According to r2SCAN+D3(BJ)-ATM, the (10-10) surface of sodium lithium tantalum sulfide NaLiTa<sub>2</sub>S<sub>4</sub> in P-3m1 (11.6 Å film) has an electron work function of 4.50 eV.
According to HSEsol+SOC, the (100) surface of iridium palladium silicide Ir<sub>2</sub>PdSi<sub>2</sub> in P4/mbm (17.5 Å film) has an electron work function of 5.13 eV.
At the DFT-PBEsol level, the (010) surface of vanadium niobium tantalum oxide VNb<sub>2</sub>TaO<sub>8</sub> in Imm2 (6.8 Å film) (remark: not the ground state) shows an electron work function of 4.07 eV.
At the DFT-PBEsol level, the (100) surface of YRu2CP in Cmcm (5.6 Å film) shows an electron work function of 4.12 eV.